triclinic C7NH3Se (P1) by PET-OMat-S+D3(BJ) (machine-learned potential) → bulk modulus B 32 GPa
monoclinic La6SbTe3S2 (C2/m) by PET-OMat-S (machine-learned potential) → bulk modulus B 58 GPa
HfIr8 (I4/mmm) by SevenNet-l3i5 (machine-learned potential) → bulk modulus B 304 GPa
La3NdS4F4 (I4mm) by SevenNet-0 (machine-learned potential) → bulk modulus B 88 GPa
Ta3Nb5N6 (Amm2) by r2SCAN → bulk modulus B 308 GPa
monoclinic AgNb3O8 (Cm) by MACE-MPA-0 (machine-learned potential) → bulk modulus B 102 GPa
monoclinic SbNO (Cc) by r2SCAN → bulk modulus B 23 GPa
tetragonal Hf4Si4TeS3 (I4mm) by PET-OMat-S (machine-learned potential) (remark: doubtful: it relaxed to a cell whose proportions differ from the given one's by over 8%) → bulk modulus B 63 GPa